| Formula | Theory | r(Nb–F) of the reacting bond in the first reactant [Å] | Mayer bond order (MBO) of the reactive Nb–F bond in the first reactant | Atomic charge of Nb in the first reactant from Hirshfeld population analysis [e] | Internuclear distance of the reacting H–I bond in the second reactant [Å] | MBO of the reacting H–I bond in reactant 2 |
|---|---|---|---|---|---|---|
| gas-phase proton-transfer reaction NbF4I + HI → NbF3I2 + HF | ωB97X-D3(BJ) | 1.84 | 0.97 | 0.98 | 1.61 | 0.99 |